Simulation summary

r2SCAN predicts that Ba2AuN (R-3m) has an elastic constant C33 of 77.95 GPa, an elastic constant C44 of 24.14 GPa, a Poisson's ratio (Hill average) of 0.307, a longitudinal speed of sound in a polycrystal of 2.995 km/s, a transverse speed of sound in a polycrystal of 1.579 km/s and an elastic Debye temperature of 172.7 K.
r2SCAN predicts that Pd3Ni3GeSi5 (P4mm) (-3.6% uniaxial strain along [110], other dimensions held) has a density of states within about 0.4 eV of the Fermi level of 0.276 states/eV per atom, an energy relative to the unstrained cell of 16.91 meV/atom and a uniaxial stress, positive in tension of -11.99 GPa.
r2SCAN+rVV10 predicts that Ni3Zn3Ga2 (Pmmm, #47) has a density of states within about 0.2 eV of the Fermi level of 0.426 states/eV per atom.
r2SCAN gives WNi3AlGa (P4mm) a reflectance at 589 nm of 46.63 %, a refractive index at 589 nm of 3.095, an extinction coefficient at 589 nm of 2.535, a refractive index at 193 nm of 1.801 and an extinction coefficient at 193 nm of 2.365.